DFT results

formula; space group; case; theory; remark; result
InGaS3; P6_1, No. 169; Ir(In) center, substituted fraction x = 1/6; DFT-LDA; -; calculated ε(lowest unoccupied) − ε(highest occupied) 0.000 eV
La2S3; C2/m; Bi substituting for S (site 2 of 2), 16.7% Bi; r2SCAN meta-GGA; -; calculated ε(lowest unoccupied) − ε(highest occupied) 0.374 eV
ordered CdS0.5Te0.5; P3m1, No. 156; Sb(S) center (site 2 of 3), substituted fraction x = 1/9; DFT-LDA; -; calculated ε(lowest unoccupied) − ε(highest occupied) 0.000 eV
LaCu2BiO2Te2; P4mm, No. 99; Te(Cu)^0 center, simulation box of 32 atoms; HSE06 hybrid DFT; -; calculated ε(lowest unoccupied) − ε(highest occupied) 0.000 eV
HfNiGe; F-43m, No. 216; Ni(i)^0 center, simulation box of 24 atoms; DD-r2SCANH; -; calculated ε(lowest unoccupied) − ε(highest occupied) 0.134 eV
CaCuPtO4; Imma, No. 74; -; WC; -; calculated ε(lowest unoccupied) − ε(highest occupied) 0.123 eV
GeSi2; P2/m, No. 10; V(Si)^0 center (next to 2 Ge and 2 Si), simulation box of 48 atoms; HSE12; doubtful: the moment doesn't fit the electron count, so bands are partly filled on this k-mesh; "calculated ε(lowest unoccupied) − ε(highest occupied) 0.000 eV; net μ_spin per cell 0.750 μ_B; max. atomic spin moment ms 0.223 μ_B"
ordered PbSnS0.5Se1.5; R-3m, No. 166; -; DFT (PBEsol); -; calculated ε(lowest unoccupied) − ε(highest occupied) 0.000 eV
BaSi2; P4332; Zr substituting for Ba, 1 in 8; r2SCAN meta-GGA; -; calculated ε(lowest unoccupied) − ε(highest occupied) 0.000 eV
clinoenstatite-type MgGeO3; -; Pt(Mg) center (site 1 of 2), substituted fraction x = 1/8; r2SCAN meta-GGA; -; calculated ε(lowest unoccupied) − ε(highest occupied) 0.982 eV
CaTiF5; C2/c, No. 15; Cl(F) center (site 1 of 3), substituted fraction x = 1/20; HSE06 hybrid DFT; -; "calculated ε(lowest unoccupied) − ε(highest occupied) 3.217 eV; net μ_spin per cell 4 μ_B; max. atomic spin moment ms 0.760 μ_B"
SnGeSi10; P3m1; neutral Ge vacancy, 48-atom cell; DFT (PBEsol); -; calculated ε(lowest unoccupied) − ε(highest occupied) 0.000 eV